Computed values

baddeleyite-type TiO2 [P21/c], +3% biaxial strain in the (100) plane, other dimensions held | PBEsol (remark: doubtful) | largest Ti–ligand distance in the first coordination shell 2.442 Å
TiTa<sub>2</sub>NbC<sub>4</sub> [Cmmm, No. 65], -0.8% biaxial strain in the (001) plane | LDA | largest Ti–ligand distance in the first coordination shell 2.170 Å | out-of-plane strain ε<sub>⊥</sub> for the (001) orientation 0.474 %